Simulation summary

Pd2ZnAl8 (space group C2/m) by r²SCAN => electrons outside the atoms per formula unit 0.88